First-principles data

compound; symmetry; method; atomic volume [Å³/atom]
MgCd4S2Se3; Imm2; r²SCAN; 27